{"formula": "zinc tin antimonide (Zn2SnSb2)", "sg": "#63", "case": "(041)-oriented surface", "xc": "r²SCAN+rVV10", "γ_surf [J/m^2]": 0.5}
{"formula": "LuCr2Ga4", "sg": "I4/mmm", "case": "(101) surface", "xc": "r2SCAN", "γ_surf [J/m^2]": 1.0}
{"formula": "γ-indium(III) selenide (10-11)", "xc": "r²SCAN+rVV10", "γ_surf [J/m^2]": 0.5}
{"formula": "Lu-W-Ru-Sn compound Lu2WRu6Sn3", "sg": "#71", "case": "(100)-oriented surface", "xc": "r2SCAN", "γ_surf [J/m^2]": 1.9}
{"formula": "Nb-Ni-Cu compound Nb6NiCu", "sg": "#200", "case": "(210)-oriented surface", "xc": "r2SCAN", "γ_surf [J/m^2]": 2.4}
{"formula": "magnesium telluride (11-26)", "sg": "#166", "xc": "r²SCAN+rVV10", "remark": "perhaps lowered by a distortion", "γ_surf [J/m^2]": 0.1}
{"formula": "Ca-Ni compound Ca7Ni13", "sg": "#187", "case": "(10-11)-oriented surface", "xc": "r2SCAN", "γ_surf [J/m^2]": 1.2}
{"formula": "Ni-Pt-Cu compound Ni4PtCu", "sg": "#38", "case": "(001)-oriented surface", "xc": "r2SCAN", "γ_surf [J/m^2]": 2.2}
{"formula": "cadmium gallium tin arsenide (CdGa2SnAs4)", "sg": "#121", "case": "(103)-oriented surface", "xc": "r²SCAN+rVV10", "γ_surf [J/m^2]": 0.8}
{"formula": "TaOI2Br (20-3)", "sg": "#12", "xc": "r²SCAN+rVV10", "γ_surf [J/m^2]": 0.1}
{"formula": "MgIBr", "sg": "P3m1", "case": "(10-13) surface", "xc": "r²SCAN+rVV10", "γ_surf [J/m^2]": 0.2}
{"formula": "PdTiO4", "sg": "I-4m2", "case": "(100) surface", "xc": "r2SCAN", "γ_surf [J/m^2]": 0.9}
{"formula": "WAlCN (0001)", "sg": "#186", "xc": "r2SCAN", "remark": "may be polar", "γ_surf [J/m^2]": 2.9}
{"formula": "Mo-Cr-Al compound MoCr2Al8", "sg": "#12", "case": "(112)-oriented surface", "xc": "r2SCAN", "γ_surf [J/m^2]": 1.5}
{"formula": "TaWO4", "sg": "I41md", "case": "(100) surface", "xc": "r2SCAN", "γ_surf [J/m^2]": 1.5}
{"formula": "SrPb(SeO4)2 (112)", "sg": "#82", "xc": "r2SCAN", "γ_surf [J/m^2]": 0.5}
{"formula": "L21 Fe2TiSb (111)", "xc": "r2SCAN", "γ_surf [J/m^2]": 1.6}
{"formula": "Nb3Te", "sg": "Pm-3n", "case": "(210) surface", "xc": "r2SCAN", "γ_surf [J/m^2]": 1.9}
{"formula": "vanadium chromium gallium nitride (V5CrGa3N3)", "sg": "#156", "case": "(10-11)-oriented surface", "xc": "r2SCAN", "γ_surf [J/m^2]": 1.6}
{"formula": "CuV12O30", "sg": "C2/m", "case": "(001) surface", "xc": "r2SCAN", "γ_surf [J/m^2]": 0.2}
{"formula": "CdAs2", "sg": "I4122", "case": "(211) surface", "xc": "r2SCAN", "remark": "may be polar", "γ_surf [J/m^2]": 0.6}
{"formula": "BeB12N2 (10-17)", "sg": "#166", "xc": "r2SCAN", "remark": "may be polar", "γ_surf [J/m^2]": 3.5}
{"formula": "potassium sodium molybdenum oxide (KNaMoO4)", "sg": "#156", "case": "(11-20)-oriented surface", "xc": "r2SCAN", "γ_surf [J/m^2]": 0.3}
{"formula": "iron ruthenium boride (FeRu2B)", "sg": "#194", "case": "(10-14)-oriented surface", "xc": "r2SCAN", "γ_surf [J/m^2]": 2.8}
{"formula": "Co-Ni-Pt compound CoNi4Pt", "sg": "#65", "case": "(111)-oriented surface", "xc": "r2SCAN", "γ_surf [J/m^2]": 2.3}
{"formula": "Ti-Mn-Ru-Ga compound TiMnRuGa", "sg": "#216", "case": "(110)-oriented surface", "xc": "r²SCAN+rVV10", "γ_surf [J/m^2]": 2.2}
{"formula": "silver antimony selenide (01-15)", "sg": "#166", "xc": "r²SCAN+D4", "γ_surf [J/m^2]": 0.4}
{"formula": "Li-Pm-Tl-Sn compound Li3Pm2TlSn", "sg": "#160", "case": "(01-12)-oriented surface", "xc": "r2SCAN", "γ_surf [J/m^2]": 0.8}
{"formula": "NaBa2B17C", "sg": "Cm", "case": "(221) surface", "xc": "r2SCAN", "remark": "may be polar", "γ_surf [J/m^2]": 1.8}
{"formula": "lanthanum gadolinium oxide (La2GdO4)", "sg": "#164", "case": "(01-12)-oriented surface", "xc": "r2SCAN", "γ_surf [J/m^2]": 0.8}
{"formula": "cesium mercury phosphide (Cs2HgP)", "sg": "#166", "case": "(01-12)-oriented surface", "xc": "r²SCAN+rVV10", "γ_surf [J/m^2]": 0.3}
{"formula": "tungsten rhenium carbide (WRe3C2)", "sg": "#156", "case": "(10-11)-oriented surface", "xc": "r2SCAN", "γ_surf [J/m^2]": 3.6}